First-principles data

Calculations on N-doped amorphous In-Ga-O (one N_O, In:Ga = 1:1) (at an O site originally bonded to Ga at 1.84 Å, Ga at 1.84 Å, In at 2.18 Å) with HSE06 (relaxed in HSE06) (remark: a learned potential made the glass; not checked against measurements, and a related check on crystals missed; one site in one model; includes a lasting rearrangement of the glass) yield an effective correlation energy U of -0.04 eV.
Calculations on interstitial O in amorphous In-Ga-Zn oxide (In:Ga:Zn = 1:1:4) (at a site where it rests at charge 0 as a peroxide ion, with O bonded to Zn at 2.02 Å, Zn at 2.06 Å, In at 2.62 Å, and O bonded to Zn at 2.03 Å, Zn at 2.05 Å, Zn at 2.10 Å) with HISS (remark: a learned potential made the glass; not checked against measurements, and a related check on crystals missed; a single hole may be bound too weakly; one site in one model) yield an effective correlation energy U of -0.67 eV.
Calculations on a near-interface N dangling bond back-bonded to three Al atoms in Al₂O₃/Al₀.₂₅Ga₀.₇₅N(0001) (1.3 Å into the Al0.25Ga0.75N from interface 2, the N face, (000-1), of Al0.25Ga0.75N against Al2O3) with TASK (remark: one site in one model; the same calculation in HSE06 failed its lab check on Si and SiC) yield an effective correlation energy U (charge 0) of 0.85 eV.
With HSE06 (relaxed in HSE06), we obtain for an interstitial O₂ molecule in amorphous In-Ga-Zn oxide (In:Ga:Zn = 1:1:2) (at a site beside a void where it rests at charge 0 as a triplet O2 molecule, with O bonded to no metal, and O bonded to no metal) (remark: a learned potential made the glass; not checked against measurements, and a related check on crystals missed; one site in one model) an effective correlation energy U of -0.11 eV.
With HISS, we obtain for an interstitial O₂ molecule in amorphous In-Ga-Zn oxide (In:Ga:Zn = 2:1:1) (at a site beside a void where it rests at charge 0 as a triplet O2 molecule, with O bonded to no metal, and O bonded to no metal) (remark: a learned potential made the glass; not checked against measurements, and a related check on crystals missed; one site in one model) an effective correlation energy U of 0.44 eV.
Calculations on H_i near the a-HfO₂/a-Al₂O₃ interface (4.5 Å into the amorphous HfO2 from interface 2, bonded to 1 O at charge +1, bonded to 2 Hf at charge -1) with HISS (remark: one site in one model; the H stays a proton, with its electrons on the stack's own atoms; not converged with the cell's size; the same calculation in HSE06 missed its lab check) yield an effective correlation energy U (charge 0) of -2.81 eV.
With HISS, we obtain for an interstitial O2 molecule in amorphous InGaZnO4 (cooled at 3 K/ps) (at a site beside a void where it rests at charge 0 as a triplet O2 molecule, with O bonded to no metal, and O bonded to no metal) (remark: a learned potential made the glass; not checked against measurements, and a related check on crystals missed; one site in one model) an effective correlation energy U of 0.30 eV.
Calculations on N-doped amorphous In-Zn-O (one N_O, In:Zn = 2:1) (at an O site originally bonded to In at 2.07 Å, In at 2.15 Å, In at 2.23 Å, In at 2.52 Å) with HSE06 (relaxed in HSE06) (remark: a learned potential made the glass; not checked against measurements, and a related check on crystals missed; one site in one model) yield an effective correlation energy U of -0.54 eV.
Calculations on an O vacancy near the interface of orthorhombic Hf₀.₅Zr₀.₅O₂(100) on amorphous SiO₂ (4.4 Å into the amorphous SiO2 from interface 1, at a site bonded to 2 Si) with r2SCAN meta-GGA (remark: one site in one model; not converged with the cell's size; the same calculation in HSE06 missed its lab check) yield an effective correlation energy U (charge +1) of 0.04 eV.
Calculations on interstitial O near the interface of amorphous Al2O3 on amorphous InGaZnO4 (3.9 Å into the amorphous InGaZnO4 from interface 1, bonded to 1 Ga + 2 O at charge +2, bonded to 1 Ga + 2 In at charge -2) with HSE06 hybrid DFT (remark: one site in one model; its depth differs with its charge; this method missed its lab check) yield an effective correlation energy U (charge +1) of 0.56 eV and an effective correlation energy U (charge 0) of 0.52 eV.
With DD-PBE0, we obtain for an interstitial O₂ molecule in amorphous In-Ga-Zn oxide (In:Ga:Zn = 2:1:3) (at a site beside a void where it rests at charge 0 as a triplet O2 molecule, with O bonded to Zn at 2.32 Å, and O bonded to Zn at 2.35 Å) (remark: a learned potential made the glass; not checked against measurements, and a related check on crystals missed; one site in one model; includes a lasting rearrangement of the glass) an effective correlation energy U of 0.06 eV.
With DD-PBE0, we obtain for nitrogen incorporated in place of oxygen in an amorphous oxide of In, Ga and Zn in the atomic ratio 5:1:3 (at an O site originally bonded to Ga at 1.88 Å, In at 2.16 Å, In at 2.18 Å, In at 2.23 Å) (remark: a learned potential made the glass; not checked against measurements, and a related check on crystals missed; a single hole may be bound too weakly; one site in one model) an effective correlation energy U of -0.09 eV.
Calculations on H interstitial near the Si(001) interface with Si₃N₄ (1.3 Å into the amorphous Si3N4 from interface 2, bonded to 1 N at charge +1, bonded to 1 Si at charge -1) with TASK (remark: one site in one model; a lower state of another sort isn't counted; the defect moves or rebonds away from this site; its depth differs with its charge; the same calculation in HSE06 missed its lab check) yield an effective correlation energy U (charge 0) of -2.59 eV.
Calculations on nitrogen incorporated in place of oxygen in an amorphous oxide of In, Ga and Zn in the atomic ratio 2:1:2 (at an O site originally bonded to Zn at 1.93 Å, Zn at 1.93 Å, In at 2.16 Å, In at 2.22 Å) with r2SCAN meta-GGA (remark: a learned potential made the glass; not checked against measurements, and a related check on crystals missed; a single hole may be bound too weakly; one site in one model) yield an effective correlation energy U of 0.29 eV.
Calculations on interstitial carbon near the 4H-SiC(112̄0)/SiO₂ interface (0.9 Å into the 4H-SiC from interface 1, bonded to 1 C + 2 Si at charge +2, bonded to 1 C + 3 Si at charge -2) with TASK (remark: one site in one model; a lower state of another sort isn't counted; the defect moves or rebonds away from this site; not converged with the cell's size; the same calculation in HSE06 missed its lab check) yield an effective correlation energy U (charge -1) of -0.26 eV.
Calculations on an O vacancy near the interface of Al2O3 on Si(001) (4.3 Å into the amorphous Al2O3 from interface 1, the upper (001) face of Si against Al2O3, at a site bonded to 3 Al) with r2SCAN meta-GGA (remark: one site in one model; includes a wider rearrangement of the stack; not converged with the cell's size; an unsure charge correction; a lower structure may be missing; the same calculation in HSE06 missed its lab check) yield an effective correlation energy U (charge +1) of -0.99 eV.
With HISS, we obtain for an interstitial O₂ molecule in amorphous In-Ga-Zn oxide (In:Ga:Zn = 5:1:6) (at a site beside a void where it rests at charge 0 as a triplet O2 molecule, with O bonded to no metal, and O bonded to no metal) (remark: a learned potential made the glass; not checked against measurements, and a related check on crystals missed; one site in one model) an effective correlation energy U of 1.13 eV.
Calculations on H_i near the a-Al₂O₃/a-SiO₂ interface (1.5 Å into the amorphous SiO2 from interface 2, bonded to 1 O at charge +1, bonded to 1 Al at charge -1) with HSE06 hybrid DFT (remark: one site in one model; the H stays a proton, with its electrons on the stack's own atoms; this method missed its lab check) yield an effective correlation energy U (charge 0) of -2.59 eV.
Calculations on nitrogen incorporated in place of oxygen in an amorphous oxide of In, Ga and Zn in the atomic ratio 3:2:1 (at an O site originally bonded to Ga at 1.87 Å, Zn at 2.04 Å, Zn at 2.09 Å, In at 2.10 Å) with HSE06 (relaxed in HSE06) (remark: a learned potential made the glass; not checked against measurements, and a related check on crystals missed; one site in one model; includes a lasting rearrangement of the glass) yield an effective correlation energy U of -0.12 eV.
Calculations on an O vacancy near the interface of amorphous Al2O3 on amorphous InGa3Zn2O8 (1.9 Å into the amorphous Al2O3 from interface 2, at a site bonded to 2 Al) with TASK (remark: one site in one model; not converged with the cell's size; a lower structure may be missing; the same calculation in HSE06 missed its lab check) yield an effective correlation energy U (charge +1) of -1.27 eV.
With r2SCAN meta-GGA, we obtain for N vacancy close to the GaN(0001)/Al₂O₃ interface (3.5 Å into the GaN from interface 2, the N face, (000-1), of GaN against Al2O3, at a site bonded to 4 Ga) (remark: one site in one model; not converged with the cell's size; the same calculation in HSE06 missed its lab check) an effective correlation energy U (charge +2) of -0.07 eV.
With r2SCAN meta-GGA, we obtain for V_O near the m-HfO₂(001)/a-SiO₂ interface (0.7 Å into the monoclinic HfO2 from interface 1, at a site bonded to 2 Hf) (remark: one site in one model; the same calculation in HSE06 missed its lab check) an effective correlation energy U (charge +1) of 0.66 eV.
With HSE06 (relaxed in HSE06), we obtain for N on O's site in amorphous Ga-Zn oxide (Ga:Zn = 5:1) (at an O site originally bonded to Ga at 1.86 Å, Ga at 1.89 Å, Ga at 1.98 Å) (remark: a learned potential made the glass; not checked against measurements, and a related check on crystals missed; one site in one model; may include the glass's own relaxation) an effective correlation energy U of 0.28 eV.
With DD-PBE0, we obtain for oxygen interstitial defect in a-In-Ga-O, In/Ga = 1/2 (at a site where it rests at charge 0 as a peroxide ion, with O bonded to Ga at 1.91 Å, Ga at 1.94 Å, and O bonded to Ga at 1.99 Å, Ga at 2.03 Å) (remark: a learned potential made the glass; not checked against measurements, and a related check on crystals missed; a single hole may be bound too weakly; one site in one model) an effective correlation energy U of -0.96 eV.
Calculations on self-trapped holes (peroxide, charge state +2) in amorphous In-Zn-O (In:Zn = 1:5) (on atoms within a few Å of an O site at the top of the valence band, originally bonded to Zn at 1.93 Å, Zn at 1.94 Å, Zn at 1.97 Å, Zn at 2.49 Å) with HISS (remark: a learned potential made the glass; not checked against measurements, and a related check on crystals missed; a single hole may be bound too weakly; one site in one model) yield an effective correlation energy U of -1.37 eV.
With HSE06 hybrid DFT, we obtain for O_i near the a-SiO₂/a-InGaZnO₄ interface (6.2 Å into the amorphous InGaZnO4 from interface 2, bonded to 1 In + 1 O + 1 Zn at charge +2, bonded to 2 Ga + 1 In + 1 Zn at charge -2) (remark: one site in one model; the defect moves or rebonds away from this site; not converged with the cell's size; an unsure charge correction; this method missed its lab check) an effective correlation energy U (charge +1) of -0.41 eV.
With HSE06 hybrid DFT, we obtain for interstitial H near the interface of HfO2/SiO2 on Si(110) (1.7 Å into the amorphous SiO2 from interface 4, the lower (110) face of Si against SiO2, bonded to 1 O at charge +1, bonded to 2 Hf at charge -1) (remark: one site in one model; the H stays a proton, with its electrons on the stack's own atoms; a charge may be bound only by the small cell; its depth differs with its charge; this method missed its lab check) an effective correlation energy U (charge 0) of -1.17 eV.
Calculations on N-doped amorphous Ga-Zn-O (one N_O, Ga:Zn = 1:1) (at an O site originally bonded to Ga at 1.89 Å, Zn at 1.94 Å, Zn at 1.97 Å, Zn at 2.05 Å) with HSE06 (relaxed in HSE06) (remark: a learned potential made the glass; not checked against measurements, and a related check on crystals missed; one site in one model) yield an effective correlation energy U of -0.24 eV.
Calculations on a Si dangling bond (backed by three Si, a centre of the Pb family) near the interface of nitrided SiO₂ on Si(110) (0.8 Å into the Si from interface 1) with HSE06 hybrid DFT (remark: one site in one model; this method failed its lab check) yield an effective correlation energy U (charge 0) of 0.87 eV.
With HISS, we obtain for a Si dangling bond (backed by three N) near the interface of SiO2 on Si3N4 (model 2) (2.3 Å into the amorphous Si3N4 from interface 1) (remark: one site in one model; the same calculation in HSE06 missed its lab check) an effective correlation energy U (charge 0) of 1.51 eV.
Calculations on molecular O₂ at an interstitial site in a-In-Ga-O (In:Ga atomic ratio 2:1) (at a site beside a void where it rests at charge 0 as a triplet O2 molecule, with O bonded to In at 2.60 Å, and O bonded to In at 2.54 Å) with HSE06 hybrid DFT (remark: a learned potential made the glass; not checked against measurements, and a related check on crystals missed; one site in one model; includes a lasting rearrangement of the glass) yield an effective correlation energy U of -0.17 eV.
With HISS, we obtain for O_i near the a-HfO₂/a-In₃GaZn₂O₈ interface (1.8 Å into the amorphous In3GaZn2O8 from interface 1, bonded to 1 Hf + 1 In + 1 O at charge +2, bonded to 2 Hf + 1 Zn at charge -2) (remark: one site in one model; its depth differs with its charge; the same calculation in HSE06 missed its lab check) an effective correlation energy U (charge +1) of 0.72 eV, an effective correlation energy U (charge 0) of 1.99 eV and an effective correlation energy U (charge -1) of -0.80 eV.